Calculated properties

Compound	Symmetry	Theory	Shortest center-to-vertex distance in the Zr coordination polyhedron [angstrom]	Longest Zr–X distance (X = first-shell neighbor) [angstrom]
ZrBa₂Li₂S₅	C2/m, #12	r²SCAN	2.535	2.664
ZrSrSi₂O₇	C2, #5	r²SCAN	2.059	2.165
ZrSe₂Br₂	C2/m, #12	HSE06+D3	2.715	2.813
Zr₂Cu	C2/m, #12	r²SCAN	2.687	3.317